DFT results

With transition-state theory on rev-vdW-DF2//r²SCAN+rVV10, we obtain for the reaction C6H15OSi* + H* → C6H16OSi at a full inhibitor layer of butyl(dimethylamino)dimethylsilane (bound by SiMe2(nBu)(NMe2) + H* → SiC6H15* + C2H7N; 2.1 per nm²) on amorphous SiO2 with 4.1 OH per nm² (1.45 nm² cell) (remark: r2SCAN+rVV10 missed its lab check on layers' densities and losses; a higher saddle may lie on the way; an unconfirmed saddle; one patch of a glass that a learned potential made; the saddle covers only part of the step; the slab has a lower form; with estimated vibrations) a lg(r_net / s⁻¹) per site, competing pathways excluded, T = 150 °C of -11.2, a lg(r_net / s⁻¹) per site, competing pathways excluded, T = 250 °C of -5.3, a lg(r_net / s⁻¹) per site, competing pathways excluded, T = 350 °C of -1.9 and a lg(r_net / s⁻¹) per site, competing pathways excluded, T = 450 °C of 0.3.